Simulation summary

formula; space group; functional; calculated band gap [eV]
ZrS2Br2; C2/m; LDA; 1.3
monoclinic Ge₂BiGaTe₅; Cm; HSE06; 0.6
tetragonal Sr₄SbPBr₂; I4̄m2; DSH; 2.3
BiGaO3; Cm; PBEsol; 2.1
monoclinic RhBr₃ (rhodium tribromide); C2/m; PBEsol+DMFT; 1.6
tetragonal Ca₄GeAs; P4/mmm; optB88-vdW; 0.0
rhombohedral Hf₂PdTe₆; R3̄; LDA; 0.0
orthorhombic Cu₃SbS₂Te₂; Cmm2; HSE06; 0.0